DFT results

compound  space group  system  functional  remark  energy of dissociatively adsorbed CH4 with adjacent fragments, using the r²SCAN functional [eV]
In3La3Pt2Ru  No. 189  (11-21) facet  r²SCAN  on the RuIn side of (11−21), nearest to Ru  0.26
NiScY2  No. 62  (0 1 0) facet  r²SCAN  on (010), C next to Y, H to Sc and Y  -1.39
GaNiSc2  No. 225  (1 1 0) facet  r²SCAN  on (110), next to Ni and Sc  -0.68
Sn3TiY3Zr  No. 188  (0001) facet  r²SCAN  on (0001), C next to Zr, H to Y and Zr  -0.76